| crystal | symmetry | system | theory | remark | formation energy E<sub>f</sub> [eV] |
|---|---|---|---|---|---|
| Mo<sub>2</sub>Re<sub>2</sub>S<sub>7</sub>Se | Pm, no. 6 | neutral native Se interstitial, 24-atom supercell, elemental reference states | HSE06+D3(BJ) | doubtful: it includes the strain energy of another functional's geometry | 2.15 |
| Sc<sub>10</sub>Ga<sub>3</sub>Sb<sub>3</sub> | P-62m, no. 189 | neutral Sc-on-Sb antisite, 32-atom supercell, elemental reference states | rMS-RPBEl | doubtful: it includes the strain energy of another functional's geometry | 3.84 |
| Sc<sub>2</sub>CoAl<sub>8</sub> | P4/mmm, no. 123 | neutral C interstitial defect, 33-atom supercell, elemental reference states | MS1 | doubtful: it includes the strain energy of another functional's geometry | 0.90 |
| TiNbMo<sub>6</sub> | P4/mmm, no. 123 | neutral Mo-on-Nb antisite, 32-atom supercell, elemental reference states | SevenNet-0 (machine-learned potential) | - | 0.58 |
| MgHf4N5 | I4/m | neutral Hf vacancy, 30-atom cell, from the pure elements | HSE06 | doubtful: it includes the strain energy of another functional's geometry | 2.61 |
| MgPd<sub>2</sub>Cu | P4/mmm, no. 123 | neutral Pd vacancy, 32-atom supercell, elemental reference states | PBEsol | - | 1.53 |
| ordered Sn<sub>0.2</sub>Ge<sub>0.4</sub>Si<sub>0.4</sub> | Imm2, no. 44 | neutral native Ge interstitial, 30-atom supercell, elemental reference states | PET-OMat-S (machine-learned potential) | - | 2.50 |
| Ta2Nb6AsP7 | Amm2 | neutral Nb vacancy (site 4 of 4), 32-atom cell, from the pure elements | r2SCAN | - | 4.27 |
| Sc<sub>3</sub>P | Pnma, no. 62 | neutral Sc vacancy (14-fold site), 32-atom host supercell, Sc-rich regime | r2SCAN+rVV10 | - | 2.84 |
| In<sub>6</sub>GaAlN<sub>8</sub> | Cm, no. 8 | neutral In vacancy (site 6 of 6), 32-atom supercell, elemental reference states | vdW-DF2 | doubtful: it includes the strain energy of another functional's geometry | 5.06 |
| Ga<sub>7</sub>P<sub>2</sub>As<sub>5</sub> | I-4m2, no. 119 | neutral As vacancy (site 2 of 3), 28-atom supercell, elemental reference states | r2SCAN | - | 3.30 |
| Zr<sub>2</sub>Sn<sub>3</sub>S<sub>5</sub>Se<sub>5</sub> | P3m1, no. 156 | neutral Zr vacancy (next to 6 S), 45-atom supercell, elemental reference states | r2SCAN+rVV10 | - | 9.44 |